First-principles data

LiTlHgTe2 (C2/m, monoclinic) | r2SCAN+rVV10 | atomic volume: 29.7 Å³/atom
Ba2Sr2Ga3 (C2/m, monoclinic) | DFT-r2SCAN | resistivity–mean free path product along the worst axis: 51.9 ×10⁻¹⁶ Ω m²
C3H9Cl4SSb (C2/c, monoclinic) | r2SCAN+rVV10 | EFG V_zz (Sb): -17.5 ×10²¹ V/m² | Sb quadrupolar asymmetry parameter η_Q: 0.22 | magnitude of the Sb quadrupole coupling constant: 230 MHz | highest Sb NQR frequency: 68.4 MHz | EFG V_zz (S): -18.6 ×10²¹ V/m² | S quadrupolar asymmetry parameter η_Q: 0.01
MnGe(SO4)3 (R3c, rhombohedral) | r2SCAN+U | EFG V_zz (Mn): -0.24 ×10²¹ V/m² | Mn quadrupolar asymmetry parameter η_Q: 0.00 | magnitude of the Mn quadrupole coupling constant: 1.90 MHz | highest Mn NQR frequency: 0.571 MHz | EFG V_zz (Ge): -1.10 ×10²¹ V/m² | Ge quadrupolar asymmetry parameter η_Q: 0.00
PaCuPO (P4/nmm) | DFT-r2SCAN | NN Pa–O separation: 2.34 Å | NN Cu–P separation: 2.38 Å
FeCoAl2 (P4/mmm) | DFT-r2SCAN | iron 3d occupation number per atom: 7.0 | centroid of the occupied Fe 3d PDOS (E_F = 0): -2.15 eV | cobalt 3d occupation number per atom: 8.0 | centroid of the occupied Co 3d PDOS (E_F = 0): -1.94 eV | aluminum 3p occupation number per atom: 2.3 | centroid of the occupied Al 3p PDOS (E_F = 0): -4.21 eV
Zr2Pt9Au (P4/mmm) | DFT-r2SCAN | density of states at the Fermi level with spin-orbit coupling: 0.66 per eV per atom
Sr4BiPt4O11 (P-1, triclinic) | DFT-r2SCAN | net magnetization: 0.00 Bohr magnetons per atom
SrCaPt2Sn4 (Amm2, orthorhombic) | DFT-r2SCAN | Re ε_r at 633 nm wavelength: 3.4 | imaginary part of the dielectric function at 633 nm: 16
AuBe (P213, cubic) | DFT-r2SCAN | interband ε_2 at 0.5 eV: 22 | interband ε_2 at 0.75 eV: 17 | interband ε_2 at 1 eV: 40 | interband ε_2 at 1.25 eV: 75 | interband ε_2 at 1.5 eV: 35 | interband ε_2 at 2 eV: 16
Gd2RhAl3 (P63/mmc, hexagonal) | DFT-r2SCAN | EFG V_zz (Gd): 6.29 ×10²¹ V/m² | Gd quadrupolar asymmetry parameter η_Q: 0.10 | magnitude of the Gd quadrupole coupling constant: 193 MHz | highest Gd NQR frequency: 96.7 MHz | EFG V_zz (Rh): 3.39 ×10²¹ V/m² | Rh quadrupolar asymmetry parameter η_Q: 0.04
Sb3Se2 (R-3m) | r2SCAN+rVV10 | average atomic basin volume of antimony from Bader analysis: 26.9 Å^3 | average atomic basin volume of selenium from Bader analysis: 28.9 Å^3